A carbon–carbon defect pair (C_N–C_N) in 2H-AlN (charge +1, spin 1/2, about Cs symmetry) was studied in PBEsol on HSE06 geometries (remark: this charge is never the stable one), where its net spin on all the Al atoms equals 0.23 electrons, its net spin on all the C atoms equals 0.60 electrons and its net spin on all the N atoms equals 0.17 electrons.
Within PBEsol on HSE06 geometries, a magnesium–yttrium defect pair (Mg_Al–Y_Al) in α-Al2O3 (charge 0, spin 1/2, about C1 symmetry) is found to have a net spin on all the Al atoms of -0.01 electrons, a net spin on all the Mg atoms of 0.00 electrons, a net spin on all the O atoms of 0.99 electrons and a net spin on all the Y atoms of 0.01 electrons.